Simulation summary

We ran r2SCAN+rVV10 on Ba4PdSe3 (Pm-3m) and found that its net moment is 0.00 μB per atom.
We ran DFT-r2SCAN on Li6BaCa3P2N8 (P-3m1) and found that its net moment is 0.00 μB per atom.
When Sc3Ge2Sb (Pmmn) is calculated with r2SCAN+rVV10, the net moment is 0.00 μB per atom.
When Ti10O19 (C2/m) is calculated with DFT-PBEsol, the net moment is 0.00 μB per atom.
When Ba4Sr4Bi3SbTe2 (C2) is calculated with r2SCAN+rVV10, the net moment is 0.00 μB per atom.
When Ca6RuPd2 (P-62m) is calculated with DFT-r2SCAN, the net moment is 0.00 μB per atom.
When Mg2Cr8Pd9Pt4Ag (P4/mmm) is calculated with DFT-r2SCAN, the net moment is 0.00 μB per atom.
When SrBe2As2 (Pnma) is calculated with DFT-r2SCAN, the net moment is 0.00 μB per atom.
We ran DFT-HSE06 on LuSc3O6 (Ia-3) and found that its net moment is 0.00 μB per atom.
We ran DFT-r2SCAN on MgIrSn (Fddd) and found that its net moment is 0.00 μB per atom.
We ran DFT-r2SCAN on SrAl2O4 (C2) and found that its net moment is 0.00 μB per atom.
When beta-Ta3Ge is calculated with r2SCAN+rVV10, the net moment is 0.00 μB per atom.
We ran r2SCAN+rVV10 on Ca2SeS (P63/mmc) and found that its net moment is 0.00 μB per atom.
We ran DFT-r2SCAN on Ca2Sc2O5 (Pbam) and found that its net moment is 0.00 μB per atom.
We ran r2SCAN+rVV10 on KSc32As28Te8 (P-6m2) and found that its net moment is 0.00 μB per atom.
When SrLaInS4 (Pnma) is calculated with r2SCAN+rVV10, the net moment is 0.00 μB per atom.
When K3Au4Te4 (P6_3/mmc) is calculated with DFT-r2SCAN, the net moment is 0.00 μB per atom.
When ScTi2TaN4 (I4/mmm) is calculated with DFT-r2SCAN, the net moment is 0.00 μB per atom.
We ran DFT-r2SCAN on Li3Au (Fm-3m) and found that its net moment is 0.00 μB per atom.
We ran r2SCAN+rVV10 on Rh5Ge2Bi (Pbam) and found that its net moment is 0.00 μB per atom.
When Zn2TaN3 (Cmc2_1) is calculated with DFT-r2SCAN, the net moment is 0.00 μB per atom.
When HfTe8 (P-31m) is calculated with r2SCAN+rVV10, the net moment is 0.00 μB per atom.
When RbSc3Ti3N7 (R3m) is calculated with DFT-r2SCAN, the net moment is 0.00 μB per atom.
When ScHf3Zr2C4N2 (Pmma) is calculated with DFT-r2SCAN, the net moment is 0.00 μB per atom.
When Cr2FeC6Sb2Te2 (P-3m1) is calculated with DFT-r2SCAN (remark: the magnetic order is undecided), the net moment is 0.70 μB per atom.
We ran DFT-r2SCAN on BeAl4B2O10 (P-1) and found that its net moment is 0.00 μB per atom.
We ran vdW-DF3-opt2 on tungstenite (WS2) (P6_3/mmc) and found that its net moment is 0.00 μB per atom.
When Cu3Pt3Ru4Ir2O24 (P2) is calculated with DFT-r2SCAN, the net moment is 0.00 μB per atom.
When AlB2-type ScB2 is calculated with DFT-r2SCAN, the net moment is 0.00 μB per atom.
We ran DFT-r2SCAN on anatase HfO2 and found that its net moment is 0.00 μB per atom.
When Mg4PoSe3 (Pmn2_1) is calculated with r2SCAN+rVV10, the net moment is 0.00 μB per atom.
We ran DFT-r2SCAN on ErAu3 (Pmmn) (remark: 4f moments left out) and found that its net moment is 0.00 μB per atom.